{"compound": "AgGaSeTe", "space_group": "Cm, monoclinic", "system": "(010) surface plane, 5.9-Å-thick slab", "method": "optB88-vdW", "remark": "doubtful: the cells may differ in a second way, such as a distortion that only some of them made, so their differences needn't come from the stated change", "average DOS within approximately ±0.2 eV of the Fermi level [states/eV per atom]": 0.605}
{"compound": "AlClO", "space_group": "Pmmn, orthorhombic", "system": "2D form, 3 ML", "method": "PBE+D3(BJ)", "EA [eV]": 2.03}